Calculations on Mg1 O4 Zn3 (P3m1) (-1% isotropic strain within the (0001) plane) with DFT-PBEsol yield a strain energy of 1.837 meV per atom and a mean in-plane normal stress in the tension-positive convention of -2.056 GPa.
Calculations on Y2GeHfO7 (Cm) with HSE03 yield a calculated minimum direct energy gap of 5.672 eV.